| crystal | space group | functional | energy of formation [eV per atom] |
|---|---|---|---|
| tetragonal ordered Sn0.25Si0.25Ge0.5 | I-42d | PET-OMat-S (machine-learned potential) | 0.05 |